Calculated properties

Q: What does r2SCAN meta-GGA give for Gd2RhSi3 [P6/mmm]?
A: The largest atomic moment is 7.12 μB, the magnetisation is 0.72 T, the size of the spin polarisation at Fermi level is 5 % and the lead of parallel spins over the best other order is -10 meV per magnetic atom.

Task: estimate the PBE0 result for tetragonal NiIn7Si4F24 [P-42m, no. 111] (remark: the magnetic order is undecided).
Answer: net moment 0.0 μB per atom

Measurements on YAlO3 (perovskite, Pnma) find a density of 5.37 g/cm³ (single crystal).
Q: What does HSE06 hybrid DFT give for hexagonal yttrium orthoaluminate [P63cm, no. 185]?
A: The theoretical least direct gap is 5.71 eV, the theoretical band gap with spin-orbit coupling is 5.71 eV, the density is 4.69 g/cm³ and the energy above competing phases is 92 meV/atom.

Task: estimate the r2SCAN, against HSE06's band edges result for Zn_{Ti} in monoclinic bismuth tetratitanate [C2/m, no. 12].
Answer: defect's donor level, below the conduction-band bottom 2.57 eV, defect's acceptor level, above the valence-band top 0.95 eV and defect's deepest level, from the nearer band edge 0.95 eV